With r2SCAN meta-GGA, we obtain for SrMgSi (space group Pnma, orthorhombic) a mean vibrational frequency of 177 cm-1, a θ_D (from mean phonon frequency) of 340 K, a width of the widest forbidden frequency range between phonon bands of 16 cm-1, an energy of zero-point lattice vibrations of 33.0 meV atom⁻¹ and a specific heat at constant volume at 298 K of 0.499 J g⁻¹ K⁻¹. With r2SCAN meta-GGA, we obtain for AgIrAsO6 (space group P-31c) an average vibrational frequency of the silver atoms of 109 cm-1, an average vibrational frequency of the iridium atoms of 190 cm-1, an average vibrational frequency of the arsenic atoms of 262 cm-1 and an average vibrational frequency of the oxygen atoms of 455 cm-1. Calculations on Ba3LaIrO6 (space group R-3c, rhombohedral) with r2SCAN meta-GGA yield an average vibrational frequency of the barium atoms of 106 cm-1, an average vibrational frequency of the lanthanum atoms of 148 cm-1, an average vibrational frequency of the iridium atoms of 165 cm-1 and an average vibrational frequency of the oxygen atoms of 349 cm-1. Calculations on wurtzite-stannite Cu2HgSiSe4 with r2SCAN meta-GGA yield an average vibrational frequency of the copper atoms of 116 cm-1, an average vibrational frequency of the mercury atoms of 57 cm-1, an average vibrational frequency of the silicon atoms of 346 cm-1 and an average vibrational frequency of the selenium atoms of 157 cm-1. Calculations on AlTiO3 (space group P1, triclinic) with r²SCAN+U yield an average vibrational frequency of the aluminum atoms of 409 cm-1, an average vibrational frequency of the titanium atoms of 299 cm-1 and an average vibrational frequency of the oxygen atoms of 483 cm-1. Calculations on K3Y2ScS6 (space group C2/m, monoclinic) with r²SCAN+rVV10 yield an average vibrational frequency of the potassium atoms of 133 cm-1, an average vibrational frequency of the yttrium atoms of 150 cm-1, an average vibrational frequency of the scandium atoms of 199 cm-1 and an average vibrational frequency of the sulfur atoms of 224 cm-1. Calculations on CaMn(SeO4)2 (space group I-4m2) with r²SCAN+U yield an average vibrational frequency of the calcium atoms of 236 cm-1, an average vibrational frequency of the manganese atoms of 134 cm-1, an average vibrational frequency of the selenium atoms of 340 cm-1 and an average vibrational frequency of the oxygen atoms of 440 cm-1. Calculations on Fe2Co (space group Cmmm, orthorhombic) with r2SCAN meta-GGA yield an average vibrational frequency of the iron atoms of 236 cm-1 and an average vibrational frequency of the cobalt atoms of 226 cm-1.